Calculated properties

Ru(0001) slab with an ordered (2×2) overlayer of O adatoms in threefold hcp positions (¼ monolayer), surface Ru atom (bonded to H, O and 9 Ru, and to As of the adsorbate; 1.0 Å below the adsorbate-free surface's top heavy atom; one of 2 alike) beside reacted AsH3 (split into As (on Ru) and 3 × H (on Ru)), coverage 0.99 × 10¹⁴ cm⁻² | r2SCAN on r2SCAN+rVV10 geometries (remark: other products may be lower) | Bader charge of Ru (ground state) 0.23 e | Bader charge of Ru (with the core hole, counting its charge) -0.09 e